Computed values

Q: What does rev-vdW-DF2 on r2SCAN+rVV10 geometries give for one H2 molecule in amorphous In2O3 network (most favorable site in one cell, center to nearest glass atom 2.08 Å before insertion, shortest contact after insertion 1.89 Å for H–O) (remark: not checked against measurements; a learned potential made the glass; for the intact gas, which may also react with the glass)?
A: The gas insertion energy E_ins (w.r.t. the free gas, negative for binding) is 0.47 eV.

Q: What does HSE06 on r2SCAN geometries give for an extra W atom in hydrogenated amorphous silicon carbide (SiC:H) with 42% H (charge 0, mean over cells' lowest sites) (remark: not checked against measurements; the glass is a bond-switching model)?
A: The solution energy referenced to the isolated W atom is -4.36 eV.